{"compound": "InAs4Al2N7", "space_group": "R3m, rhombohedral", "system": "on the lattice of InGa4Al2N7", "method": "MS1", "density of electronic states g(E) within roughly 0.4 eV on either side of the Fermi level [states/eV per atom]": 0.260}
{"compound": "Hf2TiVO8 (hafnium titanium vanadium oxide)", "space_group": "Pmm2, orthorhombic", "system": "at 1.5 GPa", "method": "SCAN", "density of electronic states g(E) within roughly 0.4 eV on either side of the Fermi level [states/eV per atom]": 0.122, "electron spin polarization in an energy window around E_F [%]": 99.30, "maximum local spin moment [Bohr magnetons]": 1.026}
{"compound": "SrCu2O3 (strontium copper oxide)", "space_group": "Pmmn, orthorhombic", "method": "r²SCAN", "density of electronic states g(E) within roughly 0.4 eV on either side of the Fermi level [states/eV per atom]": 0.297}
{"compound": "Hf3Nb3Ru4Ir2 intermetallic", "space_group": "P4/mmm, tetragonal", "system": "on the lattice of Hf3Zr3Ru4Ir2", "method": "r²SCAN", "density of electronic states g(E) within roughly 0.4 eV on either side of the Fermi level [states/eV per atom]": 1.106}
{"compound": "Fe4Co3NiB4 (iron cobalt nickel boride)", "space_group": "Amm2, orthorhombic", "method": "PBEsol", "density of electronic states g(E) within roughly 0.4 eV on either side of the Fermi level [states/eV per atom]": 0.943, "electron spin polarization in an energy window around E_F [%]": -26.25, "maximum local spin moment [Bohr magnetons]": 1.681}
{"compound": "CdSnAs2 (cadmium tin arsenide)", "space_group": "Ama2, orthorhombic", "method": "PBEsol", "density of electronic states g(E) within roughly 0.4 eV on either side of the Fermi level [states/eV per atom]": 0.137}
{"compound": "CoNiCl6 (cobalt nickel chloride)", "space_group": "R3m, rhombohedral", "method": "BEEF-vdW", "remark": "doubtful: the average over energy may be far from the value at the Fermi level itself, and can even change the other way", "density of electronic states g(E) within roughly 0.4 eV on either side of the Fermi level [states/eV per atom]": 0.545}
{"compound": "Fe7InCN", "space_group": "P42/mmc, tetragonal", "method": "r²SCAN", "density of electronic states g(E) within roughly 0.4 eV on either side of the Fermi level [states/eV per atom]": 0.720, "electron spin polarization in an energy window around E_F [%]": -54.89, "maximum local spin moment [Bohr magnetons]": 3.159}
{"compound": "Ti3MoAl2", "space_group": "Cmmm", "system": "+3% biaxial strain in the (100) plane, other dimensions held", "method": "r²SCAN", "density of electronic states g(E) within roughly 0.4 eV on either side of the Fermi level [states/eV per atom]": 0.598, "strain-induced change in total energy [meV per atom]": 26.75, "mean in-plane normal stress in the tension-positive convention [GPa]": 8.805}
{"compound": "Cu3AsSeS3", "space_group": "Amm2, orthorhombic", "method": "mBEEF", "density of electronic states g(E) within roughly 0.4 eV on either side of the Fermi level [states/eV per atom]": 0.224}
{"compound": "LaY3Ag4O4 (lanthanum yttrium silver oxide)", "space_group": "I4mm, tetragonal", "system": "-2% biaxial strain in the (100) plane", "method": "optPBE-vdW", "density of electronic states g(E) within roughly 0.4 eV on either side of the Fermi level [states/eV per atom]": 0.208}
{"compound": "Mn2Cd5Ga intermetallic", "space_group": "Pbam, orthorhombic", "system": "on the lattice of Mn2Zn5Ga", "method": "r2SCAN+rVV10", "density of electronic states g(E) within roughly 0.4 eV on either side of the Fermi level [states/eV per atom]": 0.366, "electron spin polarization in an energy window around E_F [%]": -31.58, "maximum local spin moment [Bohr magnetons]": 3.173}